When Y4Zn4AlPb (P4/m) is calculated with HSE06 (remark: doubtful: it includes the strain energy of another functional's geometry), the Y<sub>2</sub>Zn<sub>2</sub>Pb–Y<sub>2</sub>Zn<sub>2</sub>Al mixing energy (P4/mbm endmembers as reference) is -15.33 meV/atom.